Calculated properties

GGA-PBEsol gives the band of the symmetric C-H stretch of CH3 bonded to N (2 modes per cell) at the reacting site after the step SiMe3(NMe2) → SiMe3* + NMe2* on bare α-quartz SiO2(0001), closed by siloxane bridges (1.4 nm² cell) (remark: not checked against measurements; the product may have lower forms) a surface-normal component of the infrared intensity per cell of 43 km/mol.